- an O vacancy near the interface of amorphous HfO2 on amorphous In3GaZn2O8, 0.1 Å into the amorphous HfO2 from interface 1: HISS (remark: one site in one model; one charge is only metastable; the defect moves or rebonds away from this site; a lower structure may be missing; the same calculation in HSE06 missed its lab check) trap energy ET − EV for the +2/0 transition, with respect to the a-In3GaZn2O8 valence band 3.56 eV
- Al_In point defect close to the interface of amorphous Al2O3 on amorphous In3GaZn2O8, d = 0.1 Å from interface 1 into a-Al2O3, local coordination 5 × O: TASK (remark: one site in one model; one charge is only metastable; the glass itself may hold the carrier; the same calculation in HSE06 missed its lab check) trap energy ET − EV for the +1/0 transition, with respect to the a-In3GaZn2O8 valence band -0.26 eV